Mn4Co3Ni [P4/mmm] was studied in r2SCAN+rVV10, where its magnetization M equals 2.14 μ_B/atom.

Within DFT (PBEsol), a neutral Sr vacancy in SrHfIr2Al [I-4m2] (25-atom cell) is found to have a DOS within ~0.4 eV of E_F of 0.490 states/eV per atom.

Within TM, Zr₂Ti₄NbN₇ [R-3m, No. 166] (remark: doubtful: it includes the strain energy of another functional's geometry) is found to have a formation energy of -1.72 eV atom⁻¹.

Sc₅S₆ (010) [C2/m, No. 12] (16.3 Å thick film) was studied in DFT (r2SCAN), where its DOS within ~0.2 eV of E_F equals 0.450 states/eV per atom.

Within hybrid DFT (HSE06), MgCd₃Se₃Te (11-20) [P3m1, No. 156] (4.4 Å thick film) is found to have a mean nearest-neighbour (NN) spacing of 2.581 angstrom, a height difference between the highest and lowest nuclei in the film of 3.053 angstrom and a min. internuclear distance of 2.501 angstrom.

Within PBEsol+D3, InAl₃P₂Sb₂ (11-20) [R3m, No. 160] (8.4 Å thick film) is found to have a conduction band minimum below the vacuum level of 4.02 eV.

Within DFT (r2SCAN), a Cl dopant on a F site (site 1 of 3) in a sheet of In₃SeF₇ (1 in every 21 substituted) (remark: doubtful) is found to have a conduction band minimum below the vacuum level of 4.16 eV.

A neutral vacant Zn site (site 1 of 2) in K₂Zn₃O₄ [C2/c, No. 15] (36-atom simulation cell) was studied in r2SCAN+rVV10, where its M_tot per cell equals 1.987 μB and its largest local spin magnetic moment μ_spin equals 0.202 μB.

TiTe (110) [Pnma, No. 62] (9.7 Å thick film) was studied in r2SCAN+rVV10, where its work function equals 4.16 eV.

CaPtGeSi₂ [I4mm, No. 107] was studied in DFT (r2SCAN), where its DOS within ~0.2 eV of E_F equals 0.258 states/eV per atom.

Within DFT (r2SCAN), MoPt₃Cu₂ (110) [P4/mmm, No. 123] (11.7 Å thick film) is found to have a work function of 5.04 eV.

Nb substituting for Sn in alpha-Sn [Fd-3m] (6.25% Nb) was studied in DFT (PBEsol), where its DOS within ~0.4 eV of E_F equals 0.423 states/eV per atom.